First-principles data

Cu3In4 in C2/m | DFT-PBEsol | ΔHf 0.0 eV/atom